First-principles data

Calculations on diffusion of the pair of substitutional Mo and a vacancy on Si sites along the (131) twin boundary in C54 TiSi2 (a < b < c) with RPBE (remark: not checked against measurements) yield an energy barrier to migration along [10-1] of 1.60 eV, an in-plane diffusion barrier normal to [10-1] of 2.28 eV, a minimum migration barrier over directions, relative to the bulk value of 0.49 eV and a migration barrier in the easiest direction minus the bulk's, plus the segregation energy of -1.18 eV.

Calculations on the band of the rock of CH3 bonded to Si (mixed with the antisymmetric Si-C stretch of CH3 bonded to Si; the lower in wavenumber of 2 such; one mode per cell) at the reacting site after the step O-H* + SiMe3(OEt) → O-SiMe2(OEt)* + CH4 on amorphous SiO2 surface carrying 4.1 × 10¹⁴ OH/cm² (supercell cross-section 1.5 nm²) with GGA-PBEsol (remark: not checked against measurements; one small patch, and a learned potential made the glass; the product may have lower forms) yield a surface-normal component of the infrared intensity per cell of 3.8 km/mol.

Calculations on Ge–O bond cleavage in Ge(SiH3)3-OH (a cluster model of SiGe) by HCl in aqueous solution (microsolvated by 3 additional H2O, c(preassociated etchant) = 1 mol/L, associative path) with ωB97M-V/SMD//B3LYP-D4 (remark: this method missed its lab check) yield an electronic energy of the entrance-channel complex relative to the separated-reactant asymptote of -44.9 kJ/mol, an electronic energy of the Ge–Cl bond-forming first transition state with respect to the separated reactants of -42.1 kJ/mol, an electronic energy of the intermediate adduct with respect to the isolated reactants of -71.9 kJ/mol and an electronic energy of the product complex relative to the isolated reactants of -75.6 kJ/mol.

Calculations on an ordered monolayer of the phosphonic acid C18H39O3P (R-PO(OH)2 → RPO3H* + ½ H2, R = octadecyl) on unmodified rhodium (111) (molecular coverage 4.02 nm⁻², 1 per periodic cell) with rev-vdW-DF2 yield a number of gauche defects in the tails of 0 per cell, a number of adsorbate–surface bonds averaged over the molecules of 2 per molecule and a mean d(O_mol–Rh_surf) of 2.13 angstrom.

Calculations on P21/c ZrO2 with 12.5% of the cations replaced by Ga, charge-balanced by O vacancies at 3.12% site concentration (coherent with the (001) plane of the polar phase at 0% biaxial strain, in its own most stable orientation, one SQS supercell (Zr28Ga4O62)) with r²SCAN (remark: not checked against measurements; the polar phase is strongly distorted) yield a total energy relative to the ferroelectric orthorhombic (Pca2_1) film of -14.8 meV per formula unit.

Calculations on AlI2 adsorbed on the mixed aluminum/cobalt-terminated (110) face of CoAl already covered with 6.6 chlorine atoms per square nanometer (cell cross-section 0.91 nm^2) with optB88-vdW//rev-vdW-DF2 (remark: the same calculation in rev-vdW-DF2 missed its lab check on clean surfaces; an adsorbed state may be short-lived) yield an E_form (ref. Al(s), HI(g), H2(g)) of -3.61 eV.

Calculations on an O atom (bonded to 3 Ga; 2.88 Å from the defect) at interstitial H (charge -1; as H on metal; nearest metals Ga at 1.6 Å, Zn at 2.1 Å, Zn at 2.8 Å, Ga at 2.9 Å and Zn at 3.5 Å) in amorphous Ga-Zn oxide (Ga:Zn = 2:1) with HSE06 on r²SCAN geometries (remark: such values missed their lab check; a learned potential made the glass; usually not the lowest form at this charge; includes a lasting rearrangement of the glass) yield a ¹⁷O C_Q of 6.24 MHz.

With PBEsol on r²SCAN+rVV10 geometries, we obtain for RP-phase Ca4Hf3O10 ((001)-oriented film under +2% biaxial strain, space group P21/c, axes of the ideal Ruddlesden-Popper cell with a ≤ b) (remark: this method missed its lab check; the Ruddlesden-Popper cell can't hold tilts that may lower it) an ion-clamped dielectric constant in the a direction of 4.27, a high-frequency dielectric constant along b of 4.27 and an ε_∞ along c of 4.18.

Calculations on an O atom (neighbours Zn at 1.90 Å (which has 2 O), Zn at 1.96 Å (4 O), Zn at 2.03 Å (5 O), Zn at 2.08 Å (4 O); 2.83 Å from the defect) at an O vacancy (charge 0; the missing O was bonded to 1 In and 2 Zn; nearest metals Zn at 1.2 Å, In at 1.8 Å, Zn at 2.5 Å, Zn at 3.3 Å and Zn at 3.3 Å) in amorphous mixed oxide of indium, gallium and zinc in the atomic proportions 2:1:3 with LAK ΔSCF on r²SCAN geometries (remark: not checked against measurements; a learned potential made the glass) yield an O 1s core-level shift (CLS) from the mean O binding energy in the pristine film of 0.15 eV.

Calculations on the reactant complex of the gas-phase protolysis Pt(CH3O)(CH3)2Cp + CH3OH → Pt(CH3O)2(CH3)Cp + CH4 (multiplicity = 1) with PW6B95-D3(BJ)//ωB97X-D3(BJ) (remark: not checked against measurements) yield a H(298 K) − ΣH(free reactants, 298 K) of -40.3 kJ/mol.

With rev-vdW-DF2, we obtain for the surface reaction CHCHCCO_ads → CHCHC_ads + CO_ads over Ir(100) (remark: not checked against measurements) a ΔE_rxn (species adsorbed separately) of -0.62 eV.

Calculations on an O atom (bonded to 2 Ga and 2 Zn; 3.70 Å from the defect) at an O vacancy (charge +2; the missing O was bonded to 1 Ga and 3 Zn; nearest metals Ga at 1.8 Å, Zn at 2.2 Å, Zn at 2.3 Å, Zn at 2.3 Å and Zn at 3.1 Å) in amorphous Ga-Zn oxide (Ga:Zn = 1:2) with LAK on r²SCAN geometries (remark: such values missed their lab check; a learned potential made the glass) yield a ¹⁷O C_Q of 1.31 MHz.

Calculations on a C atom (in CH3; bonded to 3 H, and to Si of the surface) of reacted GaMe3 (split into C2H6Ga (on C) and CH3 (on Si)) on bare 4H-polytype SiC(11-20) (coverage = 0.93/nm2) with r²SCAN+rVV10 (remark: other products may be lower) yield a shortest C–H bond of 1.09 angstrom, a maximum bond distance r_max(C–H) of 1.10 angstrom, a distance from adsorbate C to the bonded surface Si atom of 1.87 angstrom and a vertical distance above the highest heavy atom of the adsorbate-free surface of 1.7 angstrom.

Calculations on zinc- and antimony-doped TiO2 anatase (2 Zn and 4 Sb in place of titanium in 12 formula units) (lowest arrangement found, stress-free, space group Cc, the ideal anatase cell's axes a ≤ b) with GGA-PBEsol (remark: the same calculation in PBEsol on the r2SCAN+rVV10 structure missed its lab check) yield an ion-clamped dielectric constant in the a direction of 5.20, a high-frequency dielectric constant along b of 5.22 and an ε_∞ along c of 5.12.

With GGA-PBEsol, we obtain for the band of the rock of SiH3 bonded to O (mixed with the skeletal bend at SiH3 bonded to O; 2 modes per cell) at the reacting site after the step O-H* + SiH3(NiPr2) → O-SiH3* + HNiPr2 on amorphous InGaZnO4 with 6.9 OH per nm² (1.2 nm² cell) (remark: not checked against measurements; one small patch, and a learned potential made the glass; the product may have lower forms; rough, from few k-points) an IR intensity per cell summed over both in-plane directions of 73 km/mol.

Calculations on H2O, assisted by H3PO4, cleaving the Si-Si bond of Si(OH)2-Si in water on an edge of a ten-atom silicon cluster capped with H modelling a (100) surface (3 additional explicit H₂O, etchant at 1 mol L⁻¹, associative reaction path) with PBE0-D3(BJ)/SMD//B3LYP-D4 (remark: this method missed its lab check) yield a ΔG‡ at 25 °C (maximum rise in G from the reactants or any prior minimum) of 79.8 kJ/mol and a log10(k_Eyring/s⁻¹) per bond at 25 °C with 1 mol/L etchant of -1.2.

Calculations on the aqueous-phase water attack that cleaves the Si-O bond of a low-k carbon-doped oxide model (the Si(CH3)(OH)2-OSiH3 cluster) (no additional explicit H2O molecules, 1 mol/L etchant, associative route) with ωB97M-V/SMD//B3LYP-D4 (remark: this method missed its lab check) yield an electronic energy of the entrance-channel complex relative to the separated-reactant asymptote of -19.8 kJ/mol, an electronic energy of the Si–O bond-forming first transition state with respect to the separated reactants of 80.8 kJ/mol, an electronic energy of the intermediate adduct with respect to the isolated reactants of 77.2 kJ/mol, a relative electronic energy of transition state 2 (Si-O scission and H transfer, separated reactants as zero) of 116.9 kJ/mol and an electronic energy of the product complex relative to the isolated reactants of -1.7 kJ/mol.

Calculations on Zn at the coincidence interface of Ir(111) with cubic (3C) SiC(111) terminated by Si (most compressed Ir site, solute density 1/0.77 nm⁻², coincidence cell 4:3, twist 30°, ε(SiC) = 1.9%, 1.9%) with r²SCAN (remark: not checked against measurements; an idealized interface, with no sites tried inside the SiC) yield a solute segregation energy, referenced to a substitutional site in bulk Ir (negative values favour segregation) of 0.01 eV.

Calculations on an O atom (neighbours Zn at 1.85 Å (which has 3 O), Ga at 1.96 Å (5 O), Zn at 1.98 Å (4 O), Zn at 2.10 Å (4 O); 3.27 Å from the defect) at an O vacancy (charge 0; the missing O was bonded to 4 Zn; nearest metals Zn at 1.6 Å, Zn at 1.8 Å, Zn at 1.9 Å, Zn at 2.6 Å and Ga at 3.5 Å) in amorphous mixed oxide of indium, gallium and zinc in the atomic proportions 1:3:6 with r²SCAN (remark: not checked against measurements; a learned potential made the glass; with the core hole its sign may differ) yield an initial-state O 1s core-level binding energy shift relative to the O average in the defect-free film of -0.28 eV and an O 1s BE shift (initial state only, same atom, defective minus pristine) of 0.22 eV.

Calculations on the HO2⁻-mediated scission of Ti-N in Ti(OH)3-NHTi(OH)3 (oxidised-surface cluster model of Ti nitride) in water, without breaking the O-O bond of HO2⁻ (3 addl. explicit H2O, 1 M etchant, alt. path (not lowest found), ligand association at the metal first) with ωB97M-V/SMD//B3LYP-D4 (remark: this method missed its lab check; the metal has fewer neighbors than in many solids, so may react far more easily than its film; the metal may hold too few waters; ωB97M-V's barriers on metals are below measured ones; forms with a further bridge, which can be much lower, were left out) yield a ΔG‡ at 25 °C (maximum rise in G from the reactants or any prior minimum) of 24.7 kJ/mol.

Calculations on Al on La's site next to Sr on La's site in hexagonal La2O3 [P-3m1] (charge 0, spin 1/2, about C1 symmetry, nucleus: La with 7 O at 2.36 to 2.78 Å, 2.71 Å from the atom with the most spin) with HSE (remark: a lower, rearranged state exists; the isotropic part lacks core polarization) yield an isotropic HFCC for lanthanum-139 of -13.0 MHz and an axial component T of the ¹³⁹La A-tensor (A∥ = a_iso + 2T) of -1.53 MHz.

With r²SCAN, we obtain for an In atom (bonded to 5 O; 3.99 Å from the defect) at an O vacancy (charge +2; the missing O was bonded to 3 Ga; nearest metals Ga at 2.4 Å, Ga at 2.8 Å, Ga at 2.9 Å, Ga at 3.2 Å and Ga at 3.3 Å) in amorphous mixed oxide of indium, gallium and zinc in the atomic proportions 1:4:1 (remark: not checked against measurements; a learned potential made the glass; includes a lasting rearrangement of the glass; without the cell's charged background, about 0.2 eV higher per unit of positive charge; with the core hole its sign may differ) an initial-state In 1s core-level binding energy shift relative to the In average in the defect-free film of -0.11 eV and an In 1s BE shift (initial state only, same atom, defective minus pristine) of 0.03 eV.

With r²SCAN+rVV10, we obtain for a bilayer of MoSiGeN4 (N-Ge-N-Mo-N-Si-N from the bottom) on MoSiGeN4 (N-Si-N-Mo-N-Ge-N from the bottom) midway between AbBcBbA BcCaCcB and AbBcBbA CaAbAaC stacking (sites lettered from the bottom, anions in capitals) (remark: not checked against measurements) an energy referenced to the AbBcBbA BcCaCcB stacking configuration of 15.27 meV per unit cell and a vertical separation between the closest atomic planes of neighboring layers of 2.942 angstrom.

Calculations on Ni(EtCp) adsorbed on Al-terminated NiAl(100) with rev-vdW-DF2 (remark: this method missed its lab check) yield an E_form (ref. Ni(s), CH4(g), H2(g)) of 4.50 eV.